Within r2SCAN, a (011)-oriented V2BaO6 surface (space group C222) (remark: may be polar) is found to have a surface energy of 0.58 J/m².

Within r2SCAN+rVV10, a (0001)-oriented Nb20Cs4S41 surface (space group P3m1) is found to have a surface energy of 0.19 J/m².

Within r2SCAN, the (001) surface of Ag2CO3 (space group P21/m) is found to have a surface energy of 0.34 J/m².

Within r2SCAN, the (100) surface of KB3CN2 (space group Amm2) (remark: may be polar) is found to have a surface energy of 0.66 J/m².

a (10-12)-oriented Li2GeO6H6 surface (space group P-3) was studied in r2SCAN+rVV10, where its surface energy equals 0.46 J/m².

a (100)-oriented CdInO3H2F surface (space group Cm) was studied in r2SCAN+rVV10 (remark: may be polar), where its surface energy equals 0.55 J/m².

The (110) surface of Ir3In6Te (space group Fmm2) was studied in r2SCAN, where its surface energy equals 1.08 J/m².

The (001) surface of C12As4N12BrF31 (space group P1) was studied in r2SCAN+rVV10, where its surface energy equals 0.07 J/m².

Within r2SCAN, a (111)-oriented Ta3TiSi2 surface (space group Cmmm) is found to have a surface energy of 2.60 J/m².

Within r2SCAN, the (10-1) surface of Sr26Zn12HfO40 (space group Cm) is found to have a surface energy of 0.77 J/m².

Within r2SCAN, the (01-13) surface of GaAlN2 (space group P3m1) is found to have a surface energy of 2.73 J/m².

Within r2SCAN, a (110)-oriented CrNa3O4 surface (space group P-42m) is found to have a surface energy of 0.50 J/m².

Within r2SCAN+rVV10, the (120) surface of LiInSe2 (space group Pna21) is found to have a surface energy of 0.53 J/m².

Within r2SCAN, a (20-23)-oriented PtBaSb surface (space group P63/mmc) is found to have a surface energy of 0.71 J/m².

Within r2SCAN, a (210)-oriented CaBa2SeO6 surface (space group Fm-3m) is found to have a surface energy of 1.13 J/m².

Within r2SCAN, a (101)-oriented V2NbO6 surface (space group Pmn21) is found to have a surface energy of 1.08 J/m².